Q: What does r²SCAN give for YScGaN3 (space group P3m1, trigonal)?
A: The direction-averaged hole mass mh (harmonic mean) is 0.671 m_e, the modulus of rigidity (Hill average) is 78.85 GPa, the Young's modulus (Voigt–Reuss–Hill average) is 208.7 GPa, the C11 is 350.6 GPa and the C12 is 143.9 GPa.

Q: What does PBE+D3(BJ) give for Janus SnSSe (space group P3m1) (-1.5% biaxial strain in the (0001) plane) (remark: doubtful)?
A: The direction-averaged hole mass mh (harmonic mean) is 0.450 m_e.

Task: estimate the PBEsol result for MgGa2H8 (space group P-3m1, trigonal).
Answer: direction-averaged hole mass mh (harmonic mean) 1.234 m_e

Task: estimate the LDA result for La2ZnSnO6 (space group R-3, rhombohedral) (remark: doubtful).
Answer: direction-averaged hole mass mh (harmonic mean) 1.330 m_e